DFT results

In5GaSe3S3 (P3m1), Te substituting for Se (site 3 of 3), 16.7% Te by DFT (LDA) → calculated E_gap (HOMO-LUMO) 0.000 eV
tetragonal NiPt8 (I4/mmm) by DFT-PBEsol → vt (polycrystal) 2.014 km s⁻¹, θD^el 276.4 K
orthorhombic AuLa2Ni2 (Cmmm), (100) facet, 7.8 Å thick by HSEsol → N(E) within ~0.2 eV of EF 0.554 states/eV per atom
rhombohedral Ni4O8Sr (R-3m) by PET-OMat-S (machine-learned potential) (remark: doubtful: the cell is unstable against strain in DFT) → bulk elastic modulus 85 GPa
GaNi2Y, slab cut parallel to the (11-20) plane, ca. 12 Å thick, in the ordered crystal's own setting, outermost Ga sites occupied by Sn by DFT-HSE06 → calculated bandgap 0.00 eV
hcp aluminum (P6_3/mmc), (10-11) facet, 15.3 Å thick by DFT-r2SCAN → vacuum work function 4.25 eV; vs experimental value: Al (Fm-3m): work function = 4.2 eV (approximate)
monoclinic AlFe6Ga2 (C2/m) by DFT-PBEsol (remark: without LO-TO splitting) → highest phonon wavenumber at q = 0 (without LO–TO splitting) 371 cm^-1
trigonal As2CoZr6 (P31m), Zr_i^{0} center, supercell of 27 atoms by DFT-r2SCAN → N(E) within ~0.4 eV of EF 0.786 states/eV per atom
FePt2, slab cut parallel to the (10-10) plane, ca. 13 Å thick by HISS → vacuum work function 4.90 eV
monoclinic InSiTe3 (C2/m) by rVV10 → E_form -0.17 eV per atom
cubic Ca6IrSr2 (Fm-3m), Pd_Ir center, 1 in every 4 substituted by DFT-PBEsol → N(E) within ~0.4 eV of EF 0.907 states/eV per atom
tetragonal HfMoPdTi (P4mm), (110) facet, 6.8 Å thick by DFT-HSE06 → vacuum work function 4.15 eV
orthorhombic Au6GaMg5 (Immm), (001) facet, 6.9 Å thick by DFT-r2SCAN → vacuum work function 4.09 eV
Sr5Ca (P4/mmm), (101) surface, 13.2 Å film by DFT-PBEsol → γ_surf 0.44 J m-2
monoclinic CdHgMgS4Zn (Pm) by DFT-r2SCAN → atomic volume 23.3 A^3/atom
rutile-type molybdenum dioxide by HISS → calculated bandgap 0.00 eV
rhombohedral CdTe7Zn6 (R3m) by BLYP (remark: doubtful: it includes the strain energy of another functional's geometry) → E_form -0.45 eV per atom
orthorhombic Ga8La2Ni (Cmmm), Sc_La center, 1 in every 6 substituted by DFT-r2SCAN → substitution energy E_sub -0.08 eV
monoclinic Co16FeMo (C2/m) by DFT-r2SCAN → magnetization M 1.69 Bohr magnetons per atom
orthorhombic AlCr (Pnma), V_Cr^{0} center (next to 8 Al and 6 Cr), supercell of 32 atoms by mBEEF (remark: doubtful: the moment doesn't fit the electron count, so bands are partly filled on this k-mesh) → total spin magnetic moment of the cell 5.833 μB, largest local magnetic moment (spin contribution) 3.011 μB
Nb4Mo3Ru2 (P-3m1), (10-10) surface, 7.7 Å film by rVV10 (remark: doubtful: it includes the strain energy of another functional's geometry) → γ_surf 2.92 J m-2
tetragonal PtY5Zn4 (P4/mmm), (101) facet, 10.4 Å thick by DFT-HSE06 → calculated bandgap 0.00 eV
orthorhombic dicalcium plumbide (Ca2Pb) (Pnma), (100) facet, 11.0 Å thick by DFT (LDA) → ionization energy 2.91 eV
copper molybdate-III, (010) facet, 4.8 Å thick by optB88-vdW (remark: not the ground state) → N(E) within ~0.2 eV of EF 0.432 states/eV per atom, spin polarization around the Fermi energy 8.05 %, largest local magnetic moment (spin contribution) 0.044 μB